Calculated properties

- clean amorphous HfO2, Cl atom (in Cl3Hf; bonded to Hf; Cl-Hf 2.34 Å) of reacted HfCl4 (split into Cl3Hf (on Hf and O) and Cl (on Hf)), surface concentration Γ = 0.84 nm⁻²: r2SCAN ΔSCF on r2SCAN+rVV10 geometries (remark: its lab check passed, but had no case like this; one small patch, and a learned potential made the glass; other products may be lower) binding energy E_b of the chlorine 2p3/2 level with respect to the vacuum level of the surface without adsorbates (calibrated to one measured line) 204.02 eV